Simulation summary

zinc-blende Si0.5Ge0.5, (H_i–O_i) defect complex, an ordered alloy, charge 0, spin 1/2, about Cs symmetry, nucleus: H with 1 Si at 1.52 Å, part of the defect, 4.59 Å from the atom with the most spin
functional: PBEsol on HSE06 geometries
remark: this charge is never the stable one
isotropic hyperfine constant a of the ¹H nucleus: -0.75 MHz
¹H anisotropic hyperfine constant b (A∥ = a + 2b): 0.38 MHz
net spin within the atom's Voronoi cell: 0.005 electrons

cubic boron nitride [F-43m], H_i center, charge 0, spin 1/2, about C3v symmetry, nucleus: H with 1 N at 1.05 Å and 1 B at 1.31 Å, part of the defect, 1.31 Å from the atom with the most spin
functional: r²SCAN on HSE06 geometries
isotropic hyperfine constant a of the ¹H nucleus: 24.8 MHz
¹H anisotropic hyperfine constant b (A∥ = a + 2b): 56.3 MHz
net spin within the atom's Voronoi cell: 0.149 electrons

4H-silicon carbide [P63mc], (v_C–H_i) defect complex, 4H polytype, charge 0, spin 1/2, on the quasi-cubic site of C, about Cs symmetry, nucleus: H with 2 Si at 1.56 to 1.75 Å, part of the defect, 1.75 Å from the atom with the most spin
functional: DD-PBE0 on HSE06 geometries
isotropic hyperfine constant a of the ¹H nucleus: -54.2 MHz
¹H anisotropic hyperfine constant b (A∥ = a + 2b): 20.0 MHz
net spin within the atom's Voronoi cell: 0.148 electrons

β-silicon nitride, (Ti_Si–H_i) defect complex, charge -2, spin 1/2, about Cs symmetry, nucleus: H with 2 Si at 1.75 Å and 1 Ti at 1.78 Å, part of the defect, 1.78 Å from the atom with the most spin
functional: r²SCAN on HSE06 geometries
isotropic hyperfine constant a of the ¹H nucleus: -15.8 MHz
¹H anisotropic hyperfine constant b (A∥ = a + 2b): 10.5 MHz
net spin within the atom's Voronoi cell: 0.013 electrons

gallium nitride, (v_Ga–H_i) defect complex, charge 0, spin 1, about Cs symmetry, nucleus: H with 1 N at 1.03 Å, part of the defect, 2.73 Å from the atom with the most spin
functional: r²SCAN on HSE06 geometries
isotropic hyperfine constant a of the ¹H nucleus: 0.70 MHz
¹H anisotropic hyperfine constant b (A∥ = a + 2b): -1.23 MHz
net spin within the atom's Voronoi cell: 0.007 electrons

alpha-quartz silica, (Ga_Si–H_i) defect complex, charge -1, spin 1/2, about C1 symmetry, nucleus: H with 1 O at 0.98 Å, part of the defect, 2.51 Å from the atom with the most spin
functional: DD-PBE0 on HSE06 geometries
remark: this charge is never the stable one
isotropic hyperfine constant a of the ¹H nucleus: -0.06 MHz
¹H anisotropic hyperfine constant b (A∥ = a + 2b): 1.84 MHz
net spin within the atom's Voronoi cell: 0.002 electrons

Si2N2O [Cmc21], P on Si's site next to interstitial H, charge +1, spin 1/2, about C1 symmetry, nucleus: H with 2 O at 2.40 to 2.44 Å and 2 N at 2.52 to 2.54 Å, part of the defect and with the most spin
functional: DD-PBE0 on HSE06 geometries
remark: this charge is never the stable one
isotropic hyperfine constant a of the ¹H nucleus: 1423 MHz
¹H anisotropic hyperfine constant b (A∥ = a + 2b): 0.78 MHz
net spin within the atom's Voronoi cell: 0.861 electrons

alpha-alumina, (H_i–H_i) defect complex, charge +1, spin 1/2, about C1 symmetry, nucleus: H with 1 H at 1.14 Å, part of the defect and with the most spin
functional: HSE06
remark: this charge is never the stable one
isotropic hyperfine constant a of the ¹H nucleus: 1186 MHz
¹H anisotropic hyperfine constant b (A∥ = a + 2b): 9.80 MHz
net spin within the atom's Voronoi cell: 0.479 electrons
Ns↑ − Ns↓ in the atom's PAW sphere: 0.307 electrons
atomic p spin population ρp (PAW sphere): 0.005 electrons